Calculated properties

We ran r2SCAN meta-GGA on an In atom (bonded to 5 O and 1 H; to 6 O without the defect; 2.12 Å from the defect) at an O vacancy holding two H (charge +2; as one H on metal and a hydroxyl; the missing O was bonded to 2 In, 1 Ga and 1 Zn; nearest metals Ga at 1.9 Å, In at 2.2 Å, In at 2.6 Å, Zn at 2.6 Å and Zn at 3.5 Å) in low-density amorphous InGaZnO4 (4.75 g/cm³) (remark: not checked against measurements; a learned potential made the glass; without the cell's charged background, about 0.2 eV higher per unit of positive charge; with the core hole its sign may differ) and found that its initial-state ΔBE(In 1s) vs. the In mean in the defect-free film is 0.90 eV and its In 1s binding energy shift without final-state effects, relative to the same atom in the absence of the defect is 0.55 eV.